We ran r2SCAN+rVV10 on TlRb3O3 (C2/m) and found that its magnetic moment is 0.0 μB/atom.
We ran r2SCAN on BeFe2Si (P4/nmm) and found that its magnetic moment is 0.5 μB/atom.
When ReMgLi4O6 (C2) is calculated with r2SCAN, the magnetic moment is 0.0 μB/atom.
We ran r2SCAN on ordered Cs0.8Na0.2Au (Amm2) and found that its magnetic moment is 0.0 μB/atom.
When UAlSi (P6/mmm) is calculated with r2SCAN, the magnetic moment is 0.0 μB/atom.
We ran PBE on HoTlTe2 (R-3m) (remark: 4f moments left out) and found that its magnetic moment is 0.0 μB/atom.
We ran r2SCAN on RuMn2Mg (F-43m) and found that its magnetic moment is 0.0 μB/atom.
When CoZrCaSi (P4/nmm) is calculated with r2SCAN (remark: the magnetic order is undecided), the magnetic moment is 0.3 μB/atom.
When ι-Ce7O12 is calculated with r2SCAN, the magnetic moment is 0.2 μB/atom.
When VAgCl6 (R-3) is calculated with r2SCAN+rVV10, the magnetic moment is 0.0 μB/atom.
We ran PBE on SnPtEr (P-62m) (remark: 4f moments left out) and found that its magnetic moment is 0.0 μB/atom.
We ran PBE on In2Pd3Tb (P-3m1) (remark: 4f moments left out) and found that its magnetic moment is 0.0 μB/atom.